{"formula": "AgIn5S8", "sg": "F-43m", "xc": "r2SCAN", "electronic dielectric permittivity εel (r2SCAN meta-GGA)": 7.07}
{"formula": "monoclinic Ag2CdSiTeS3", "sg": "Cm, no. 8", "xc": "r2SCAN", "electronic dielectric permittivity εel (r2SCAN meta-GGA)": 6.68}
{"formula": "monoclinic Mo3S7Cl4", "sg": "P21/c, no. 14", "xc": "r2SCAN", "electronic dielectric permittivity εel (r2SCAN meta-GGA)": 4.97}
{"formula": "rhombohedral NaTaN2", "sg": "R-3m, no. 166", "xc": "r2SCAN", "electronic dielectric permittivity εel (r2SCAN meta-GGA)": 7.75}
{"formula": "pyrochlore bismuth tin oxide", "sg": "Fd-3m, no. 227", "xc": "r2SCAN", "electronic dielectric permittivity εel (r2SCAN meta-GGA)": 5.39}
{"formula": "MgPbP2", "sg": "I-42d", "xc": "r2SCAN", "electronic dielectric permittivity εel (r2SCAN meta-GGA)": 10.97}
{"formula": "orthorhombic AgIn3Sb2Te2", "sg": "Cmm2, no. 35", "xc": "r2SCAN", "electronic dielectric permittivity εel (r2SCAN meta-GGA)": 14.07}
{"formula": "rhombohedral Ba4ZrO6", "sg": "R-3c, no. 167", "xc": "r2SCAN", "electronic dielectric permittivity εel (r2SCAN meta-GGA)": 4.06}